Computed values

compound; case; functional; remark; ⁷¹Ga quadrupolar coupling constant C_Q [MHz]
amorphous InGaZnO4 generated with a cooling rate of 270 K/ps; "Ga atom (bonded to 4 O; 3.62 Å from the defect) at an O vacancy holding one H (charge +1; as H on metal; the missing O was bonded to 2 In and 2 Ga; nearest metals Ga at 1.8 Å, In at 2.1 Å, Ga at 2.3 Å, In at 2.5 Å and In at 3.6 Å)"; HSE06 on r2SCAN geometries; "such values missed their lab check; a learned potential made the glass"; 19.3